DFT results

We ran LDA on the (100) surface plane of W4BO [I-4m2] (6.5 Å thick layer) and found that its density of states within about 0.2 eV of the Fermi level is 0.464 states/eV per atom.
We ran r2SCAN+rVV10 on the (100) surface plane of Ti2BC [P2_1/m] (8.7 Å thick layer) and found that its surface energy is 2.0 J/m2.